DFT results

Calculations on a (010)-oriented surface of ZrRh (Cmcm) (terminated by Zr over Rh) with r²SCAN yield a workfunction of 3.8 eV. With r²SCAN+rVV10, we obtain for PtSnO4 (C2/m) an E_hull of 132 meV per atom, a cohesive energy of 4.68 eV/atom, a mass density of 8.70 g/cm³ and a formation energy with SOC of -1.190 eV/atom. With r²SCAN with HSE06 band edges, we obtain for interstitial O in CaBi2O4 (C2/m) a N_unpaired (q = +2) of 0.00, a N_unpaired (q = 0) of 0.00, a N_unpaired (q = -1) of 1 and a N_unpaired (q = -2) of 0.00. With r²SCAN+rVV10, we obtain for a (10-10)-oriented surface of K6CoSe4 (P63mc) (terminated by K over 2 K) a magnetization integrated within the sphere around each topmost Co atom of 2.43 Bohr magnetons. With r²SCAN+rVV10, we obtain for SrCaRhZn (R3m) an exfoliation energy per unit area of 41.2 meV Å⁻², a per-atom exfoliation energy of 163 meV per atom, a monolayer density of states at the Fermi level of 0.42 per eV per atom, an electrostatic potential step across the monolayer of 0.24 eV and a M_tot (monolayer) of 0.44 μB per formula unit. Calculations on the (001) surface of Ba2Si3O8 (P21) (ending in O over Ba) with r²SCAN yield an energy of occupied surface states above the valence band maximum of 1.92 eV, a bulk CBM minus lowest unoccupied surface-state energy of 1.46 eV and an average surface stress (f_xx + f_yy)/2 (positive in tension) of -0.6 N/m. Calculations on the point defect V_Se in Sb2TeSe2 (R3m) (under growth conditions most conducive to the defect, on the 3a site at (0, 0, 0.83)) with r²SCAN+rVV10 with HSE06 band edges (remark: further charges may be stable) yield a defect formation energy E^f for a mid-gap Fermi level of 0.91 eV. With r²SCAN, we obtain for Cu6MgO8 (Fm-3m) an average volume per atom of 12 Å³ per atom.